First-principles data

A C atom (bonded to H and 2 C; one of 4 alike) of intact adsorbed benzotriazole on bare (0001) surface of α-Al<sub>2</sub>O<sub>3</sub> (areal coverage of 0.73 per square nanometer) was studied in HSE06 ΔSCF on r2SCAN+rVV10 geometries (remark: not checked against measurements; less sure, as electrons probably drifted into a level that the hole pulls down), where its core-level C 1s binding-energy shift (relative to C bonded to H and 2 C in gaseous benzotriazole, 1.38 and 1.41 Å from its heavy neighbours) equals -0.38 eV.
A C atom (in C12H29HfN3; bonded to 3 H and C; one of 6 alike) of the adsorbed product of the step O-Hf(NEt2)3* + H → O-Hf(NEt2)2(NEtCHMe)* + H2 (earlier: Hf(NEt2)4 binds at O-H and loses NEt2 as HNEt2) on α-cristobalite SiO2(101) with 4.9 single silanols per nm² (coverage 0.61 per nm²) was studied in PBEsol ΔSCF on r2SCAN+rVV10 geometries (remark: not checked against measurements; the product may have lower forms), where its core-level C 1s binding-energy shift (relative to C bonded to 3 H and C in gaseous Hf(NEt2)4) equals -0.05 eV.
Within PBEsol ΔSCF on r2SCAN+rVV10 geometries, a C atom (bonded to H, 2 C and Ru, and to W of the surface; one of 2 alike) of intact adsorbed Ru(EtCp)2 on bare W(110) slab (areal coverage of 0.88 per square nanometer) (remark: not checked against measurements; partly dissociated, with a bond stretched by over 18%) is found to have a core-level C 1s binding-energy shift (relative to C bonded to H, 2 C and Ru in gaseous Ru(EtCp)2, 1.43, 1.43 and 2.18 Å from its heavy neighbours, after adding the adsorbate-free surface's work function) of -0.47 eV.
Within HSE06 ΔSCF on r2SCAN+rVV10 geometries, a C atom (bonded to 3 H and C) of intact adsorbed BuNH2 on hydroxylated monoclinic HfO<sub>2</sub>(-111) surface (2.3 terminal OH/nm², 2.3 bridging OH/nm²) (areal coverage of 0.76 per square nanometer) (remark: not checked against measurements) is found to have a core-level C 1s binding-energy shift (relative to C bonded to 3 H and C in gaseous BuNH2) of -0.41 eV.
A C atom (bonded to H, 2 C and Ru; one of 9 alike) of intact adsorbed RuCp2 on Ru(0001), with a quarter layer of O in hcp hollows (2×2) (coverage 0.99 per nm²) was studied in PBEsol ΔSCF on r2SCAN+rVV10 geometries (remark: not checked against measurements; the hole is probably overscreened in this small cell; a charge-transfer final state, so the main line may lie higher), where its core-level C 1s binding-energy shift (relative to C bonded to H, 2 C and Ru in gaseous RuCp2, after adding the adsorbate-free surface's work function) equals -0.02 eV.
A C atom (bonded to 2 O and C) of intact adsorbed CF3COOH on Mo(110), with half a layer of O in threefold hollows (2×1) (coverage 0.89 per nm²) was studied in r2SCAN ΔSCF on r2SCAN+rVV10 geometries (remark: not checked against measurements; at best metastable, as a reacted form is lower), where its core-level C 1s binding-energy shift (relative to C bonded to 2 O and C in gaseous CF3COOH, after adding the adsorbate-free surface's work function) equals -3.72 eV, its initial-state part of the C 1s shift (relative to C bonded to 2 O and C in gaseous CF3COOH, after adding the adsorbate-free surface's work function) equals 1.28 eV and its final-state (screening) part of the C 1s shift (relative to C bonded to 2 O and C in gaseous CF3COOH, after adding the adsorbate-free surface's work function) equals -5.00 eV.
Within PBEsol ΔSCF on r2SCAN+rVV10 geometries, a C atom (bonded to F, and to 2 Ru of the surface) of intact adsorbed CF on bare RuAl(110) (coverage 1.00 per nm²) (remark: not checked against measurements; at best metastable, as a reacted form is lower) is found to have a core-level C 1s binding-energy shift (relative to C bonded to 4 H in gaseous CH4, after adding the adsorbate-free surface's work function) of -0.37 eV.
Within RPBE ΔSCF on r2SCAN+rVV10 geometries, a C atom (in C3NiO3; bonded to O and Ni; one of 2 alike) of reacted Ni(CO)4 (split into C3NiO3 (on Ni and Si) and CO (on Ni)) on pristine (010) facet of Pnma NiSi (smallest lattice constant b) (areal coverage of 0.89 per square nanometer) (remark: not checked against measurements; the thin slab distorts; the surface is metastable, as it has a lower form; other products may be lower) is found to have a core-level C 1s binding-energy shift (relative to C bonded to O and Ni in gaseous Ni(CO)4, after adding the adsorbate-free surface's work function) of -3.09 eV.
A C atom (bonded to 3 H and N; C-N 1.45 Å; one of 2 alike) of intact adsorbed Ta(NMe2)5 on clean CoSi<sub>2</sub>(111) with the surface stacking sequence Si/Co/Si (areal coverage of 0.91 per square nanometer) was studied in PBEsol ΔSCF on r2SCAN+rVV10 geometries (remark: not checked against measurements; at best metastable, as a reacted form is lower; the hole is probably overscreened in this small cell; a charge-transfer final state, so the main line may lie higher), where its core-level C 1s binding-energy shift (relative to C bonded to 3 H and N in gaseous Ta(NMe2)5, after adding the adsorbate-free surface's work function) equals 1.09 eV.
Within PBEsol ΔSCF on r2SCAN+rVV10 geometries, a C atom (in C4CrO4; bonded to O and Cr; one of 3 alike) of reacted Cr(CO)6 (split into C4CrO4 (on Ir) and 2 × CO (on Ir)) on bare Ir(111) slab (areal coverage of 0.98 per square nanometer) (remark: not checked against measurements; other products may be lower) is found to have a core-level C 1s binding-energy shift (relative to C bonded to O and Cr in gaseous Cr(CO)6, after adding the adsorbate-free surface's work function) of -2.56 eV.
A C atom (bonded to H and 2 O, and to O of the surface) of intact adsorbed HCOOH on monoclinic ZrO<sub>2</sub>(-111) hydroxylated to 4.5 bridged OH groups/nm² (areal coverage of 0.75 per square nanometer) was studied in HSE06 ΔSCF on r2SCAN+rVV10 geometries (remark: not checked against measurements; at best metastable, as a reacted form is lower; a bond of the surface opens), where its core-level C 1s binding-energy shift (relative to C bonded to H and 2 O in gaseous HCOOH) equals -2.10 eV.
A C atom (in C7H10Pt; bonded to 3 H and Pt) of reacted Pt(MeCp)Me3 (split into C7H10Pt (on Co) and 2 × CH3 (on Co)) on bare Co(0001) slab (areal coverage of 1.19 per square nanometer) was studied in r2SCAN ΔSCF on r2SCAN+rVV10 geometries (remark: not checked against measurements; other products may be lower), where its core-level C 1s binding-energy shift (relative to C bonded to 3 H and Pt in gaseous Pt(MeCp)Me3, after adding the adsorbate-free surface's work function) equals -1.15 eV, its initial-state part of the C 1s shift (relative to C bonded to 3 H and Pt in gaseous Pt(MeCp)Me3, after adding the adsorbate-free surface's work function) equals 1.17 eV and its final-state (screening) part of the C 1s shift (relative to C bonded to 3 H and Pt in gaseous Pt(MeCp)Me3, after adding the adsorbate-free surface's work function) equals -2.32 eV.
Within r2SCAN ΔSCF on r2SCAN+rVV10 geometries, a C atom (bonded to H, O and C, and to Ti of the surface) of intact adsorbed benzaldehyde on TiN(111) with a complete O monolayer at the would-be N positions and 1/3 ML of H bound to O (areal coverage of 1.08 per square nanometer) (remark: not checked against measurements; an idealized termination; a bond of the surface opens) is found to have a core-level C 1s binding-energy shift (relative to C bonded to H, O and C in gaseous benzaldehyde, after adding the adsorbate-free surface's work function) of -4.61 eV, an initial-state part of the C 1s shift (relative to C bonded to H, O and C in gaseous benzaldehyde, after adding the adsorbate-free surface's work function) of -2.06 eV and a final-state (screening) part of the C 1s shift (relative to C bonded to H, O and C in gaseous benzaldehyde, after adding the adsorbate-free surface's work function) of -2.55 eV.
Within RPBE ΔSCF on r2SCAN+rVV10 geometries, a C atom (bonded to 3 H and C; one of 2 alike) of intact adsorbed iPrOH on clean, distorted cubic TaN(100) surface (areal coverage of 0.65 per square nanometer) (remark: not checked against measurements; the thin slab distorts; the surface is metastable, as it has a lower form; the slab is probably too thin, so it may be 0.4 eV off; the hole is probably overscreened in this small cell) is found to have a core-level C 1s binding-energy shift (relative to C bonded to 3 H and C in gaseous iPrOH, after adding the adsorbate-free surface's work function) of -1.29 eV.
A C atom (in C9H9O3Ru; bonded to 2 H and C, and to Pt of the surface) of the adsorbed product of the step Ru(dmbd)(CO)3 → C9H9O3Ru* + H* (Ru(dmbd)(CO)3 dissociates at a C-H bond of one of the diene's methyls; dmbd = 2,3-dimethylbutadiene) on bare Pt(111) slab (areal coverage of 0.94 per square nanometer) was studied in r2SCAN ΔSCF on r2SCAN+rVV10 geometries (remark: not checked against measurements; the program warned about the relaxation's electronic state; the product may have lower forms), where its core-level C 1s binding-energy shift (relative to C bonded to 2 H, C and Ru in gaseous Ru(dmbd)(CO)3, after adding the adsorbate-free surface's work function) equals -0.43 eV, its initial-state part of the C 1s shift (relative to C bonded to 2 H, C and Ru in gaseous Ru(dmbd)(CO)3, after adding the adsorbate-free surface's work function) equals 1.71 eV and its final-state (screening) part of the C 1s shift (relative to C bonded to 2 H, C and Ru in gaseous Ru(dmbd)(CO)3, after adding the adsorbate-free surface's work function) equals -2.14 eV.
Within r2SCAN ΔSCF on r2SCAN+rVV10 geometries, a C atom (in C4H12N, which has no bond to the surface; bonded to 3 H and C) of reacted BuNH2 (turned into C4H12N (with H from the slab, with no bond to the surface)) on hydroxylated anatase TiO<sub>2</sub>(001) at a terminal OH coverage of 4.7 nm⁻² (areal coverage of 0.78 per square nanometer) (remark: not checked against measurements; the real surface's full reconstruction is left out; other products may be lower) is found to have a core-level C 1s binding-energy shift (relative to C bonded to 3 H and C in gaseous BuNH2) of -0.19 eV, an initial-state part of the C 1s shift (relative to C bonded to 3 H and C in gaseous BuNH2) of 0.79 eV and a final-state (screening) part of the C 1s shift (relative to C bonded to 3 H and C in gaseous BuNH2) of -0.98 eV.
A C atom (bonded to H and 2 C; one of 3 alike) of intact adsorbed MgCp2 on InGaZnO<sub>4</sub> (amorphous, 6.9 surface OH per nm²) (areal coverage of 0.86 per square nanometer) was studied in HSE06 ΔSCF on r2SCAN+rVV10 geometries (remark: not checked against measurements; one small patch, and a learned potential made the glass; the surface is metastable, as it has a lower form; partly dissociated, with a bond stretched by over 18%; a bond of the surface opens), where its core-level C 1s binding-energy shift (relative to C bonded to H, 2 C and Mg in gaseous MgCp2) equals -1.27 eV.
Within PBEsol ΔSCF on r2SCAN+rVV10 geometries, a C atom (bonded to 3 H and C; one of 2 alike) of intact adsorbed HNEt2 on clean NiAl(110) (areal coverage of 1.08 per square nanometer) (remark: not checked against measurements; the hole is probably overscreened in this small cell) is found to have a core-level C 1s binding-energy shift (relative to C bonded to 3 H and C in gaseous HNEt2, after adding the adsorbate-free surface's work function) of -0.59 eV.
A C atom (bonded to 3 H and O) of intact adsorbed MeOH on clean GaAs(110) (areal coverage of 0.74 per square nanometer) was studied in HSE06 ΔSCF on r2SCAN+rVV10 geometries (remark: not checked against measurements; less sure, as electrons probably drifted into a level that the hole pulls down), where its core-level C 1s binding-energy shift (relative to C bonded to 3 H and O in gaseous MeOH) equals -0.51 eV.
A C atom (in C3H9Si; bonded to 3 H and Si; one of 3 alike) of the adsorbed product of the step O-H* + SiMe3(NMe2) → O-SiMe3* + HNMe2 on hydroxylated rutile SnO2(110), with 4.7 terminal OH and 4.7 bridging OH per nm² (areal coverage of 0.78 per square nanometer) was studied in r2SCAN ΔSCF on r2SCAN+rVV10 geometries (remark: not checked against measurements; the product may have lower forms), where its core-level C 1s binding-energy shift (relative to C bonded to 3 H and Si in gaseous SiMe3(NMe2)) equals -0.78 eV, its initial-state part of the C 1s shift (relative to C bonded to 3 H and Si in gaseous SiMe3(NMe2)) equals 0.06 eV and its final-state (screening) part of the C 1s shift (relative to C bonded to 3 H and Si in gaseous SiMe3(NMe2)) equals -0.84 eV.
Within PBEsol ΔSCF on r2SCAN+rVV10 geometries, a C atom (in C7H6O; bonded to H and 2 C; one of 5 alike) of reacted benzaldehyde (inserted into a surface Si-N bond) on amorphous Si<sub>3</sub>N<sub>4</sub> bearing 4.3 NH<sub>2</sub> groups and 4.3 NH groups per square nanometer (areal coverage of 0.86 per square nanometer) (remark: not checked against measurements; one small patch, and a learned potential made the glass; the surface is metastable, as it has a lower form; other products may be lower) is found to have a core-level C 1s binding-energy shift (relative to C bonded to H and 2 C in gaseous benzaldehyde, 1.38 and 1.39 Å from its heavy neighbours) of -1.24 eV.
Within r2SCAN ΔSCF on HSE06 geometries, a C atom (bonded to 1 C at 1.30 Å and 2 Si at 1.83 Å; bonded to the added C; 6.1 Å into the 4H-SiC from the interface at the C face (000-1) of 4H-SiC) at interstitial C (charge +1; spin moment 1 μB; 5.3 Å into the 4H-SiC from the interface at the C face (000-1) of 4H-SiC) in a stack of SiO<sub>2</sub> on 4H-SiC(0001) and (000-1) (remark: atoms' shifts narrowly missed their lab check; one small model of the interface; the mean of any spin-split line; includes a move of the unpaired electrons, which photoemission may not show) is found to have a core-level C 1s binding-energy shift (relative to the same atom without the defect) of 1.01 eV.
Within HSE06 ΔSCF on r2SCAN+rVV10 geometries, a C atom (in C3H9AlNO; bonded to H, O and 2 C) of the adsorbed product of the step N-AlMe(OiPr)* + NH3 → N-Al(NH2)(OiPr)* + CH4 (earlier: AlMe2(OiPr) monomer binds at N-H and loses Me as CH4) on AlN(10-10) fully covered with Al-NH<sub>2</sub> and N-H groups (one NH<sub>2</sub> per top Al, one H per top N) (areal coverage of 1.08 per square nanometer) (remark: not checked against measurements; the product may have lower forms) is found to have a core-level C 1s binding-energy shift (relative to C bonded to H, O and 2 C in gaseous AlMe2(OiPr)) of -0.94 eV.
Within RPBE ΔSCF on r2SCAN+rVV10 geometries, a C atom (in C2H6ClSi; bonded to 3 H and Si; one of 2 alike) of reacted SiMe2Cl2 (split into C2H6ClSi (on Cu) and Cl (on Cu)) on bare Cu(111) slab (areal coverage of 1.14 per square nanometer) (remark: not checked against measurements; other products may be lower) is found to have a core-level C 1s binding-energy shift (relative to C bonded to 3 H and Si in gaseous SiMe2Cl2, after adding the adsorbate-free surface's work function) of -2.14 eV.